{"compound": "IrSm6O12", "space_group": "R-3", "method": "DFT (r2SCAN)", "remark": "doubtful: the cell isn't fully relaxed", "atomic volume [A^3/atom]": 14.3}
{"compound": "CaHfO3", "space_group": "Imma", "method": "DFT (r2SCAN)", "atomic volume [A^3/atom]": 12.8}
{"compound": "Au2VNb", "space_group": "P4/mmm", "system": "+1.5% (110) biaxial strain", "method": "DFT (r2SCAN)", "perpendicular strain ε⊥ along the (110) normal [%]": -1.741}
{"compound": "Sr2ZrTiO6", "space_group": "Pm", "method": "r²SCAN+rVV10", "ΔHf [eV atom⁻¹]": -3.43}
{"compound": "Ga3Mg6SiGe2", "space_group": "C2", "method": "DFT (r2SCAN)", "density of electronic states g(E) within roughly 0.4 eV on either side of the Fermi level [states/eV per atom]": 0.180, "arithmetic mean of the Voigt and Reuss shear moduli [GPa]": 37.67, "E_Hill [GPa]": 93.60, "max. Γ phonon freq. (computed cell) [cm⁻¹]": 326.4, "energy relative to the composition-weighted average of Mg2GaSi and Mg2GaGe in their Amm2 forms [meV per atom]": 0.182, "Poisson's ratio (Voigt–Reuss–Hill average)": 0.242}
{"compound": "Ti3TaIn2", "space_group": "P4/mmm", "system": "at 10 GPa", "method": "SOGGA11", "calculated band gap [eV]": 0.00}
{"compound": "Ti3MgN", "space_group": "Pm-3m", "method": "vdW-DF", "density of electronic states g(E) within roughly 0.2 eV on either side of the Fermi level [states/eV per atom]": 0.683}
{"compound": "Ag5Pt", "space_group": "P4/mmm", "method": "SCAN", "remark": "doubtful: it includes the strain energy of another functional's geometry", "ΔHf [eV atom⁻¹]": 0.00}
{"compound": "TiHfNiAu", "space_group": "P4mm", "system": "on the lattice of TiTaNiAu", "method": "DFT (r2SCAN)", "e-ph resistivity at 300 K (I ∥ ab) [μΩ-cm]": 15.05, "phonon contribution to the c-axis resistivity at 300 K [μΩ-cm]": 22.11, "electron-phonon interaction constant lambda": 0.262, "mean free path le of conduction electrons at 300 K [nm]": 7.848}
{"compound": "PbGe4S2Se3", "space_group": "R3m", "method": "DFT (PBEsol)", "lowest optical-branch frequency at the BZ center (negative for an imaginary mode) [cm⁻¹]": 33.96}
{"compound": "CdHg3Se2Te2", "space_group": "R3m", "method": "DFT (r2SCAN)", "atomic volume [A^3/atom]": 32.3}
{"compound": "CdCu2SiSe4", "space_group": "I-42m", "method": "DFT-LDA", "effective mass of electrons [m₀]": 0.06}
{"compound": "Zn2HgSe3", "space_group": "C2", "method": "DFT-LDA", "effective mass of electrons [m₀]": 0.15}
{"compound": "InAgZr", "space_group": "F-43m", "method": "hybrid DFT (HSE06)", "remark": "doubtful: the gap is so narrow that the bands may be crossed or inverted", "calculated minimum direct band gap [eV]": 0.250}
{"compound": "Al5P2As2Sb", "space_group": "R3m", "method": "r²SCAN+SOC", "ΔHf [eV atom⁻¹]": -0.56}
{"compound": "Ba4SbTe2Cl", "space_group": "I4/mmm", "method": "vdW-DF-cx", "remark": "without LO-TO splitting", "ω_max(Γ) [cm⁻¹]": 119}
{"compound": "GeSi3", "space_group": "P-4m2", "system": "[100], [001] shear strain component = +1.5%", "method": "hybrid DFT (HSE06)", "calculated minimum direct band gap [eV]": 1.193}
{"compound": "Ru2LaSi2N", "space_group": "I4/mmm", "method": "DFT (r2SCAN)", "lowest optical-branch frequency at the BZ center (negative for an imaginary mode) [cm⁻¹]": 72.94}
{"compound": "Pd2BaSi", "space_group": "R-3m", "system": "lattice parameters set to BaPd2Ga values", "method": "DFT (r2SCAN)", "room-temperature resistivity [μΩ-cm]": 20.8}
{"compound": "Sn (tin)", "space_group": "C2/m", "method": "optB86b-vdW", "density of electronic states g(E) within roughly 0.2 eV on either side of the Fermi level [states/eV per atom]": 0.075}
{"compound": "CoMoNb2", "space_group": "P4/mmm", "system": "ε_[001] = +1.2%, uniaxial", "method": "DFT (r2SCAN)", "unit-cell edge length a [angstrom]": 3.186, "unit cell dimension c [angstrom]": 6.226, "calculated density [g/cm3]": 8.953, "nearest-neighbor distance averaged over all atoms [angstrom]": 2.731, "shortest Mo–neighbor distance in the first coordination shell [angstrom]": 2.752, "longest Mo bond length in the first coordination shell [angstrom]": 3.186}
{"compound": "Sn3Cd3Se2Te4", "space_group": "C2/m", "system": "lattice parameters set to Pb3Sn3Se2Te4 values", "method": "DFT (r2SCAN)", "remark": "without LO-TO splitting", "ω_max(Γ) [cm⁻¹]": 142}
{"compound": "SnAlNi", "space_group": "F-43m", "method": "PET-OMat-S (machine-learned potential)", "ΔHf [eV atom⁻¹]": -0.35}
{"compound": "ZnPtTi4", "space_group": "Cmmm", "system": "lattice parameters set to Hf4PtZn values", "method": "DFT (r2SCAN)", "calculated band gap [eV]": 0.00}